{"formula": "elementary step CH3C(C)CHC(C)CH2* + O* → CH3C(C)CHC(C)CH* + OH* on Ru(0001)", "xc": "r2SCAN+rVV10//rev-vdW-DF2", "remark": "the same calculation in rev-vdW-DF2 missed its lab check", "activation barrier with respect to the separately adsorbed reactants [eV]": 1.90}